First-principles data

At the LAK on r2SCAN geometries level, a Ga atom (bonded to 5 O at 1.86 to 2.03 Å) in amorphous InGaO_x (In/Ga = 1/2) (quenched, defect-free, sample ID 8) (remark: such values missed their lab check; a learned potential made the glass; the sign means little, as η is near 1) shows a ⁷¹Ga C_Q of 13.0 MHz.
According to LAK on r2SCAN geometries, a Ga atom (bonded to 5 O at 1.83 to 2.18 Å) in amorphous Ga-Zn oxide (Ga:Zn = 5:1) (defect-free, quenched sample 4) (remark: such values missed their lab check; a learned potential made the glass) has a ⁷¹Ga C_Q of -10.8 MHz.
At the LAK on r2SCAN geometries level, a Ga atom (bonded to 4 O; 3.76 Å from the defect) at interstitial H (charge +1; as a hydroxyl; nearest metals Zn at 2.5 Å, Ga at 2.7 Å, In at 2.8 Å, Zn at 3.0 Å and Zn at 3.1 Å) in amorphous In-Ga-Zn oxide (In:Ga:Zn = 1:3:6) (remark: such values missed their lab check; a learned potential made the glass) shows a ⁷¹Ga C_Q of -12.0 MHz.
According to LAK on r2SCAN geometries, a Ga atom (bonded to 4 O at 1.83 to 1.92 Å) (the lower in coupling of 2 such) in a-Ga$_{2}$O$_{3}$ (quenched, defect-free, sample ID 6) (remark: such values missed their lab check; a learned potential made the glass; the sign means little, as η is near 1) has a ⁷¹Ga C_Q of -18.2 MHz.